Simulation summary

According to HSE12s, YHf2Al4 (I4/mmm, No. 139) ((001) plane strained biaxially by +1.6%) has a density of states within about 0.2 eV of the Fermi level of 0.580 states/eV per atom.